With DFT-PBEsol, we obtain for Ag in the Σ5 (001) twist grain boundary of FCC Rh (solute coverage of one atom per 0.72 nm²) (remark: the same calculation in r2SCAN missed its lab check) an E$_{seg}$,min (from a bulk Rh substitutional site, negative if bound) of -0.69 eV.